DFT results

rhombohedral LuInScAlO6 in R3 / DFT-PBEsol (remark: doubtful) / hole conductivity effective mass (directional harmonic mean): 1.972 m_e
trigonal ordered Ge0.125Si0.875C in P3m1, [0001] axis strained uniaxially by -1% / rVV10 / hole conductivity effective mass (directional harmonic mean): 0.646 m_e / total energy per atom referenced to zero strain: 1.726 meV atom⁻¹ / uniaxial normal stress (compression negative): -5.135 GPa
MoSeTe in R3m / PBE+D3(BJ) / hole conductivity effective mass (directional harmonic mean): 1.054 m_e / modulus of rigidity (Hill average): 39.36 GPa / aggregate Young's modulus Y (VRH): 94.59 GPa / C11: 159.2 GPa / C12: 36.09 GPa
monoclinic Ge4N4OS in Cm, [010] axis strained uniaxially by +2% / PBE+D3 (remark: doubtful) / hole conductivity effective mass (directional harmonic mean): 2.071 m_e
ScGe2TaO6 in Fm-3m / DFT-PBE (remark: doubtful) / hole conductivity effective mass (directional harmonic mean): 1.640 m_e
tetragonal ordered Sn0.125Si0.375Ge0.5 in P-4m2, under uniaxial strain of +1.6% in the [001] direction, other dimensions fixed / GFN1-xTB (tight binding) (remark: doubtful: the gap is so narrow that the bands may be inverted) / hole conductivity effective mass (directional harmonic mean): 0.119 m_e
rhombohedral CdPtCl6 in R-3 / DFT-PBEsol (remark: doubtful) / hole conductivity effective mass (directional harmonic mean): 1.892 m_e
monoclinic ordered Mg0.25Cd0.25Zn0.5O in Cm, (001) biaxial strain, ε = +1% / PBE+D4 / hole conductivity effective mass (directional harmonic mean): 0.532 m_e
tetragonal CsKMgSe2 in P-4m2, at the lattice parameters of CsKMgTe2 / DFT-r2SCAN (remark: doubtful) / hole conductivity effective mass (directional harmonic mean): 2.062 m_e
tetragonal Pb2CuTeO6 in I4/m, (001) plane strained biaxially by +2%, remaining dimensions unchanged / DFT-r2SCAN (remark: doubtful) / hole conductivity effective mass (directional harmonic mean): 2.446 m_e
LaScAl2O6 in P21/c / DFT-PBE / hole conductivity effective mass (directional harmonic mean): 2.491 m_e / modulus of rigidity (Hill average): 44.04 GPa / aggregate Young's modulus Y (VRH): 117.0 GPa
monoclinic InGaO3 in Cm, [010] axis strained uniaxially by -3.6% / DFT-PBE / hole conductivity effective mass (directional harmonic mean): 3.760 m_e / total energy per atom referenced to zero strain: 9.759 meV atom⁻¹ / uniaxial normal stress (compression negative): -7.013 GPa
Al4SbAs2P in P-42m / revPBE / hole conductivity effective mass (directional harmonic mean): 0.230 m_e
Pb2LaNbO6 in Pmm2 / vdW-DF-cx (remark: doubtful) / hole conductivity effective mass (directional harmonic mean): 1.289 m_e
monoclinic ordered Ga0.625Al0.375N in Cm, [001] axis strained uniaxially by -2% / DFT-PBEsol / hole conductivity effective mass (directional harmonic mean): 0.586 m_e / total energy per atom referenced to zero strain: 3.528 meV atom⁻¹ / uniaxial normal stress (compression negative): -4.996 GPa
tetragonal CaAl2ZrO6 in P4/mmm / DFT-r2SCAN / hole conductivity effective mass (directional harmonic mean): 0.794 m_e